DFT results

r2SCAN meta-GGA predicts that calcium tellurate [No. 60] has a strongest infrared line of 361 cm-1, a strongest infrared line's intensity of 434 km/mol, a total infrared intensity of 3556 km/mol and a highest polar longitudinal frequency of 803 cm-1.
r2SCAN+rVV10 and r2SCAN gives K3InP2 [No. 72] a strongest infrared line of 207 cm-1, a strongest infrared line's intensity of 776 km/mol, a total infrared intensity of 1807 km/mol and a highest polar longitudinal frequency of 286 cm-1.
PBEsol+U predicts that Ni2ScSbO6 [No. 146] has a strongest infrared line of 407 cm-1, a strongest infrared line's intensity of 1836 km/mol, a total infrared intensity of 7630 km/mol and a highest polar longitudinal frequency of 697 cm-1.
r2SCAN meta-GGA predicts that barium perchlorate [No. 70] has a strongest infrared line of 1184 cm-1, a strongest infrared line's intensity of 1512 km/mol, a total infrared intensity of 5135 km/mol and a highest polar longitudinal frequency of 1266 cm-1.
r2SCAN meta-GGA gives Pb3Ga10GeO20 [No. 12] a strongest infrared line of 566 cm-1, a strongest infrared line's intensity of 2167 km/mol, a total infrared intensity of 22411 km/mol and a highest polar longitudinal frequency of 802 cm-1.
r2SCAN meta-GGA predicts that SrAg2GeSeS3 [No. 1] has a strongest infrared line of 385 cm-1, a strongest infrared line's intensity of 321 km/mol, a total infrared intensity of 1878 km/mol and a highest polar longitudinal frequency of 403 cm-1.
r2SCAN meta-GGA predicts that Y3GaO6 [No. 36] has a strongest infrared line of 325 cm-1, a strongest infrared line's intensity of 1480 km/mol, a total infrared intensity of 7609 km/mol and a highest polar longitudinal frequency of 693 cm-1.
r2SCAN+rVV10 and r2SCAN predicts that orthorhombic antimony(III) selenide has a strongest infrared line of 152 cm-1, a strongest infrared line's intensity of 496 km/mol, a total infrared intensity of 993 km/mol and a highest polar longitudinal frequency of 233 cm-1.
r2SCAN meta-GGA predicts that CaTi2F10 [No. 5] has a strongest infrared line of 596 cm-1, a strongest infrared line's intensity of 1187 km/mol, a total infrared intensity of 5953 km/mol and a highest polar longitudinal frequency of 797 cm-1.
r2SCAN meta-GGA gives BiCuOSe [P4/nmm] a strongest infrared line of 251 cm-1, a strongest infrared line's intensity of 1842 km/mol, a total infrared intensity of 4306 km/mol and a highest polar longitudinal frequency of 494 cm-1.
r2SCAN+rVV10 and r2SCAN gives MgHgCd2S4 [No. 121] a strongest infrared line of 247 cm-1, a strongest infrared line's intensity of 886 km/mol, a total infrared intensity of 2540 km/mol and a highest polar longitudinal frequency of 375 cm-1.
r2SCAN meta-GGA gives α-trizinc bis(orthophosphate) a strongest infrared line of 944 cm-1, a strongest infrared line's intensity of 1762 km/mol, a total infrared intensity of 7864 km/mol and a highest polar longitudinal frequency of 1185 cm-1.
r2SCAN+U and HSE06 gives Ca2CrNbO6 [P21/c] a strongest infrared line of 557 cm-1, a strongest infrared line's intensity of 1601 km/mol, a total infrared intensity of 13368 km/mol and a highest polar longitudinal frequency of 790 cm-1.
r2SCAN meta-GGA gives Bi12SiO20 [I23] a strongest infrared line of 316 cm-1, a strongest infrared line's intensity of 7453 km/mol, a total infrared intensity of 34233 km/mol and a highest polar longitudinal frequency of 848 cm-1.
r2SCAN+rVV10 and r2SCAN gives K2CaZr(C2O4)4·8H2O [No. 82] a strongest infrared line of 1694 cm-1, a strongest infrared line's intensity of 5625 km/mol, a total infrared intensity of 35275 km/mol and a highest polar longitudinal frequency of 3665 cm-1.
r2SCAN and HSE06 predicts that CuMgO2 [No. 67] has a strongest infrared line of 462 cm-1, a strongest infrared line's intensity of 802 km/mol, a total infrared intensity of 2227 km/mol and a highest polar longitudinal frequency of 650 cm-1.